Computed values

r2SCAN predicts that Ta3W3Si2Ge [P-62m] has a mass density of 14.48 g/cm^3, a nearest-neighbor distance averaged over all atoms of 2.582 Å, a unit-cell parameter a of 6.964 Å, a unit-cell parameter c of 3.340 Å, an average bond length from Si to its 6 closest atoms of 2.645 Å and an average bond length from Ge to its 6 closest atoms of 2.490 Å.

r2SCAN gives MgZrSc5Sn [Amm2] a mass density of 4.108 g/cm^3, a nearest-neighbor distance averaged over all atoms of 3.155 Å, a unit-cell parameter a of 5.196 Å, a cell length b of 6.431 Å, a unit-cell parameter c of 11.11 Å and an average bond length from Zr to its 12 closest atoms of 3.193 Å.

r2SCAN gives TaNbP2 [Pm] a mass density of 9.051 g/cm^3, a nearest-neighbor distance averaged over all atoms of 2.508 Å, an average bond length from Ta to its 7 closest atoms of 2.619 Å and an average bond length from Nb to its 7 closest atoms of 2.618 Å.

r2SCAN predicts that TaMo8 [I4/mmm] has a mass density of 10.99 g/cm^3, a nearest-neighbor distance averaged over all atoms of 2.721 Å, a unit-cell parameter a of 9.509 Å, a unit-cell parameter c of 3.169 Å and an average bond length from Mo to its 8 closest atoms of 2.742 Å.

HSE06 gives Al4Sb3P [Imma] a mass density of 3.705 g/cm^3, a nearest-neighbor distance averaged over all atoms of 2.506 Å, a unit-cell parameter a of 8.491 Å, a cell length b of 10.46 Å, a unit-cell parameter c of 10.17 Å and an average bond length from P to its 4 closest atoms of 2.430 Å.

r2SCAN gives KNi2Se2 [I4/mmm] a mass density of 5.236 g/cm^3, a nearest-neighbor distance averaged over all atoms of 2.562 Å and an average bond length from Se to its 4 closest atoms of 2.358 Å.

r2SCAN gives WPt3CuAg [I4/mmm] a mass density of 17.24 g/cm^3, a nearest-neighbor distance averaged over all atoms of 2.727 Å, a unit-cell parameter a of 3.948 Å, a unit-cell parameter c of 23.26 Å, an average bond length from Cu to its 12 closest atoms of 2.790 Å and an average bond length from Ag to its 12 closest atoms of 2.789 Å.

PBEsol predicts that Ni3AgC [Pm-3m] has a mass density of 9.092 g/cm^3, a nearest-neighbor distance averaged over all atoms of 2.047 Å and an average bond length from Ag to its 12 closest atoms of 2.674 Å.

r2SCAN+D3(BJ) predicts that Nb2Pt3S2Se8 [C2/m] has a mass density of 7.692 g/cm^3, a nearest-neighbor distance averaged over all atoms of 2.484 Å, a unit-cell parameter a of 22.20 Å, a cell length b of 3.592 Å, a unit-cell parameter c of 8.308 Å and a β angle of the conventional unit cell of 107.1 degrees.

r2SCAN gives Mn2Ni2PdCu [I4/mmm] a mass density of 8.601 g/cm^3, a nearest-neighbor distance averaged over all atoms of 2.542 Å, a unit-cell parameter a of 4.212 Å, a unit-cell parameter c of 17.29 Å, an average bond length from Pd to its 14 closest atoms of 2.719 Å and an average bond length from Ni to its 14 closest atoms of 2.722 Å.

r2SCAN predicts that BaSr2Fe2Si4O14 [C2] has a mass density of 4.299 g/cm^3, a nearest-neighbor distance averaged over all atoms of 1.779 Å, a unit-cell parameter a of 14.59 Å, a cell length b of 7.863 Å, a unit-cell parameter c of 5.126 Å and a β angle of the conventional unit cell of 92.22 degrees.

r2SCAN gives MgBeGe2P4 [I-4] a mass density of 3.188 g/cm^3, a nearest-neighbor distance averaged over all atoms of 2.281 Å, a unit-cell parameter a of 5.424 Å, a unit-cell parameter c of 10.71 Å and an average bond length from Ge to its 4 closest atoms of 2.339 Å.